Calculated properties

| formula | space group | method | result |
|---|---|---|---|
| TiNb2Te4Se2 | R3m | DFT-HSE06 | computed band gap 0.00 eV |
| Ba2YMnS5 | Cmc21 | r2SCAN+rVV10 | shear modulus 22.6 GPa; Young's modulus 58.1 GPa; Poisson ratio 0.29; density 4.13 g/cm³; hydrostatic bulk modulus 43.4 GPa; universal anisotropy index 1.1 |
| Cu3Au3Zn | P63/m | DFT-r2SCAN | absorption of a small sphere in water (400 to 700 nm) 24 μm²/μm³; absorption of a small sphere in water (700 to 1350 nm) 1.8 μm²/μm³ |
| HfCoRhIn | F-43m | DFT-r2SCAN | unscreened plasma energy of free electrons 3.58 eV; lowest plasmon 13.96 eV; sunlight absorbed by an opaque piece 51 %; daylight through a 10 nm film 25 %; mean interband ε2 from 800 to 2500 nm 20 |